Simulation summary

Crystal & Space group & Theory & Result \\
\hline
V-Co-Pd compound V2Co9Pd & P4/mmm & r2SCAN meta-GGA & vanadium 3d occupation number per atom 3.9; EF-referenced center of mass of the occupied V 3d partial DOS -2.80 eV; cobalt 3d occupation number per atom 7.8; EF-referenced center of mass of the occupied Co 3d partial DOS -2.70 eV; palladium 4d occupation number per atom 9.3; EF-referenced center of mass of the occupied Pd 4d partial DOS -3.96 eV \\
RbCrSnSe4 & Pm & r2SCAN+rVV10 & bulk elastic modulus 33 GPa \\
calcium ruthenium rhodium silicide (Ca2RuRh3Si4) & P-4m2 & r2SCAN meta-GGA & L* 75; CIELAB a* -1; yellowness (b*) 4; C*ab 5 \\
potassium sodium aluminum arsenide (K2NaAlAs2) & Ibam & r2SCAN+rVV10 shifted to the HSE06 gap & RI (long-wavelength limit) 2.51; electronic part of the relative permittivity (εel) 6.29; index of refraction at 589 nm 2.87; long-wavelength birefringence 0.106; Δn at 589 nm 0.152; lowest photon energy with direct absorption coefficient α_dir ≥ 1 μm⁻¹ 2.22 eV \\
Y-Ga compound Y3Ga & Immm & r2SCAN meta-GGA & L* 78; CIELAB a* -2; yellowness (b*) 1; C*ab 3 \\
scandium indium oxide (Sc2InO) & Cmcm & r2SCAN meta-GGA & 450 nm reflectance 45 %; 550 nm reflectance 48 %; 633 nm reflectance 49 %; 650 nm reflectance 49 % \\
C3H14FInN2O6P2 & P-1 & r2SCAN+rVV10 & DOS effective mass md* of the conduction band 2.8 m_0; NC (300 K) 1.1e+20 per cm³; energy offset of the second conduction band from the first 0.12 eV; effective mass (holes) 17 m_0; mh* (DOS) 13 m_0; effective density of states in the valence band at 300 K 1.2e+21 per cm³ \\
strontium palladium tin phosphide (SrPd4SnP2) & P4/mmm & r2SCAN meta-GGA & worst-axis ρ0λ 19.9 ×10⁻¹⁶ Ω m² \\
Sr5Mg2Sb5F & Cmcm & r2SCAN+rVV10 & EFG tensor eigenvalue Vzz for Mg 0.80 ×10²¹ V/m²; asymmetry parameter of the electric field gradient at Mg 0.65; absolute value of eQV_zz/h at the magnesium nucleus 3.84 MHz; maximum magnesium nuclear quadrupole resonance (NQR) frequency 1.08 MHz; EFG tensor eigenvalue Vzz for F 1.56 ×10²¹ V/m²; asymmetry parameter of the electric field gradient at F 0.07 \\
lanthanum yttrium indium oxide (La2YInO) & P4/mmm & r2SCAN+rVV10 & electronic DOS at the Fermi energy 0.64 per eV per atom \\
InP2S6 & R3 & HSE06 hybrid DFT & theoretical bandgap energy 0.0 eV \\
rubidium calcium bromide (RbCaBr3) & Pnma & r2SCAN+rVV10 & modulus of elasticity in shear 10.1 GPa; elastic modulus (E) 26.5 GPa; Poisson's coefficient ν 0.30; crystallographic density Dx 3.55 g/cm3; bulk modulus of elasticity 22.2 GPa; elastic anisotropy index Aᵁ 0.68 \\
lead zirconium titanium oxide (Pb4Zr3TiO12) & Pm & r2SCAN meta-GGA & elastic modulus c46 12.6 GPa \\
Mg-Pd-Bi compound MgPd6Bi & P4/mmm & r2SCAN meta-GGA & plasma energy 3.87 eV; root mean square (RMS) electron velocity on the Fermi surface 4.05 ×10⁵ m/s; ρ0 × λ 16.2 ×10⁻¹⁶ Ω m²; ħω_p,min 3.81 eV; ωp,max 3.90 eV; ρ0λ along the best axis 15.6 ×10⁻¹⁶ Ω m² \\
Co-Rh compound Co4Rh & I4/m & r2SCAN meta-GGA & bulk elastic modulus 213 GPa \\
sodium neodymium erbium telluride (Na3NdEr2Te6) & C2/m & r2SCAN+rVV10 & energy spacing of the two uppermost valence bands 0.00 eV \\